First-principles data

Al(CH3CH(CH2)CH3)Cl2(ads) on Ni2Al3(10-11) with outermost Al layer by detailed balance with unit sticking on rev-vdW-DF2 (remark: this method missed its lab check on binding energies) → log10 of the desorption rate constant in s⁻¹ at 200 °C -7.9, log10 of the desorption rate constant in s⁻¹ at 300 °C -3.4, log10 of the desorption rate constant in s⁻¹ at 400 °C -0.3
CH4 adsorbed on Al-terminated D023-ZrAl3(110) by detailed balance with unit sticking on r2SCAN+rVV10//rev-vdW-DF2 (remark: the same calculation in rev-vdW-DF2 missed its lab check on binding energies) → log10 of the desorption rate constant in s⁻¹ at 200 °C 11.3, log10 of the desorption rate constant in s⁻¹ at 300 °C 11.4, log10 of the desorption rate constant in s⁻¹ at 400 °C 11.4
CH3CH(CH3)NCHCH3 adsorbed on Al-terminated NiAl(100) by detailed balance with unit sticking on rev-vdW-DF2 (remark: this method missed its lab check on binding energies) → log10 of the desorption rate constant in s⁻¹ at 200 °C -6.6, log10 of the desorption rate constant in s⁻¹ at 300 °C -2.2, log10 of the desorption rate constant in s⁻¹ at 400 °C 0.8